crystal	symmetry	system	method	remark	result
intermetallic CoNi2Al2	-	(001) slab, film thickness ~7 Å, plane indexed on the ordered lattice, Ag replacing the outermost Ni atoms	DFT-HSE06	doubtful	workfunction 4.36 eV
Ga8Te3Se5	-	As_Se (site 1 of 5) in a sheet, 6.67% As-doped	DFT-r2SCAN	doubtful	ionization potential (IP) 5.74 eV
La3Cu	Imm2	neutral La-on-Cu antisite, 36-atom cell	DFT-HSE06	-	N(E) within ~0.4 eV of EF 0.901 states/eV per atom
scandium zirconium phosphide ScZr2P	Cmcm	B_P, 1 of 6 replaced	DFT-r2SCAN	-	unit-cell edge length a 3.569 angstrom; length of lattice vector b 10.67 angstrom; cell length c 8.359 angstrom; ⟨d⟩ from the doped site to its 9 NNs 2.711 angstrom; per-atom volume change ΔV/V0 -0.943 %
intermetallic CaPd2Sn(1 0 0) surface	Pmmn	11.4 Å thick layer	DFT-r2SCAN	-	mean distance to the closest neighbouring atom 2.753 angstrom; film thickness measured between the outermost atomic centers 8.986 angstrom; minimum interatomic distance 2.643 angstrom
cesium silver bromide Cs5AgBr4	I4/mmm	(1 1 0) face, 14.5 Å thick layer	TM	-	ionization potential (IP) 3.53 eV
Mg2Pb2S3Se	Pm	-	DFT-HSE06	-	calculated widest DOS gap near the Fermi level EF 1.323 eV; calculated ε(lowest unoccupied) − ε(highest occupied) 1.323 eV
zirconium titanium molybdenum carbide ZrTiMo2C4	C2/m	(0 1 0) face, 6.2 Å thick layer	DFT-HSE06	-	workfunction 3.75 eV
Ga3AlSb2As2	Amm2	-	sX-LDA	-	calculated band gap Eg 0.52 eV
calcium lanthanum selenide CaLa3Se4	Cmmm	S_Se (next to 2 Ca and 4 La), 1 of 16 replaced	DFT-HSE06	doubtful: it includes the strain energy of another functional's geometry	substitutional energy -0.23 eV
FeSb2O6	P42/mnm	(100) surface, 9.4 Å film	N12	-	net magnetization 0.47 Bohr magnetons per atom
open-framework Si (Si24)	Cmcm	Te substituting for Si (site 2 of 3), 1 in 36	DFT-PBEsol	-	unit-cell edge length a 3.887 angstrom; length of lattice vector b 10.74 angstrom; cell length c 12.61 angstrom; ⟨d⟩ from the doped site to its 4 NNs 2.665 angstrom; per-atom volume change ΔV/V0 1.598 %